Computed values

formula  space group  case  theory  remark  E_f [eV]
Fe2Co5Ni5  C2/m  neutral Fe-on-Ni antisite (next to 5 Co, 3 Fe and 4 Ni), 36-atom cell, from the pure elements  PBEsol  -  0.17
TlK2AsCl6  R3  neutral Tl self-interstitial (Tl_i), 30 atoms per supercell, pure elements as reference  PET-OMat-S (machine-learned potential)  -  0.15
PdMoTiHf  P4mm  neutral Hf-on-Pd antisite (HfPd), 32 atoms per supercell, pure elements as reference  LAK  doubtful: it includes the strain energy of another functional's geometry  2.46
Ba2YHfO6  Fm-3m  neutral O vacancy, 40-atom cell, from the pure elements  vdW-DF2  doubtful: it includes the strain energy of another functional's geometry  0.83